When Bi$_2$Ni$_2$LaBa in #164 is calculated with HISS (remark: without LO-TO splitting), the highest phonon wavenumber at q = 0 (without LO–TO splitting) is 172 cm-1.

When ordered Mg$_{0.75}$Hg$_{0.25}$Te in #215 (+3% [001] uniaxial strain, lateral dimensions fixed) is calculated with DFT (r2SCAN) (remark: without LO-TO splitting), the highest phonon wavenumber at q = 0 (without LO–TO splitting) is 260 cm-1.

When CoLaP in #109 (biaxially strained by +1.6% in the (001) plane, cell otherwise fixed) is calculated with PET-OMat-S (machine-learned potential) (remark: without LO-TO splitting), the highest phonon wavenumber at q = 0 (without LO–TO splitting) is 307 cm-1.

When PtZr$_2$S$_3$Se$_3$ in #156 is calculated with r2SCAN+D3(BJ) (remark: without LO-TO splitting), the highest phonon wavenumber at q = 0 (without LO–TO splitting) is 335 cm-1.